Simulation summary

compound; case; functional; remark; calculated band gap Eg [eV]
TiO2 in its rutile form; (110) film strained 50% of the way to the lattice of MoO2, space group Imma; DFT-LDA; not checked against measurements; 1.93